First-principles data

Task: estimate the DFT-PBE result for the (010) surface of monoclinic CuGaSeTe (space group Cc, monoclinic) (12.3 Å slab) (remark: doubtful: it includes the strain energy of another functional's geometry).
Answer: surface energy 0.27 J/m²

Q: What does SevenNet-0+D3(BJ) (machine-learned potential) give for the (110) surface of orthorhombic tridymite (SiO<sub>2</sub>) (space group C222<sub>1</sub>, orthorhombic) (4.3 Å slab)?
A: The surface energy is 0.66 J/m².
As measured, SiO2 (phase not stated) has a mean surface energy of 0.307 J/m² (silica).

Q: What does DFT-PBEsol give for the (110) surface of BeCo (space group Pm-3m) (3.6 Å film)?
A: The surface energy is 3.00 J/m².

Q: What does PET-OMAD-S (machine-learned potential) give for the (110) surface of antifluorite Mg<sub>2</sub>Sn (space group Fm-3m, cubic) (14.3 Å slab)?
A: The surface energy is 0.65 J/m².

Task: estimate the DFT-PBE result for the (110) surface of zinc-blende NbN (space group F-43m) (16.8 Å film).
Answer: surface energy 0.33 J/m²

Task: estimate the PET-OMAD-S (machine-learned potential) result for the (110) surface of orthorhombic ZrSi<sub>2</sub> (space group Fddd, orthorhombic) (11.0 Å slab).
Answer: surface energy 2.02 J/m²

Task: estimate the DFT-PBE result for the (11-20) surface of TiNbN2 (space group P-6m2) (5.8 Å film) (remark: doubtful: it includes the strain energy of another functional's geometry).
Answer: surface energy 2.75 J/m²

Q: What does PBE+D3(BJ) give for the (11-20) surface of rhombohedral Ga<sub>2</sub>GeTe (space group R3m, rhombohedral) (8.3 Å slab) (remark: doubtful: it includes the strain energy of another functional's geometry)?
A: The surface energy is 0.60 J/m².